compound  space group  case  functional  remark  net spin moment of the cell [μB]  largest spin moment on one atom [μB]
AlSc5YN7  Cm  C incorporated on the N sublattice (C(N)) (site 2 of 7), on 1 of 14 sublattice sites  SCAN+rVV10  -  1  0.301
ordered Ga0.25Al0.75P0.25As0.75  P3m1  neutral Al vacancy (V(Al)) (next to 4 As), 32-atom simulation cell  r²SCAN  doubtful: the moment doesn't fit the electron count, so bands are partly filled on this k-mesh  1.111  0.273
SnSrS3  Cmcm  As incorporated on the S sublattice (As(S)) (5-fold site), on 1 of 18 sublattice sites  TASK  -  1  0.434
Ti2ZrCaO7  C2  F incorporated on the O sublattice (F(O)) (site 3 of 4), on 1 of 21 sublattice sites  r²SCAN  -  1  0.581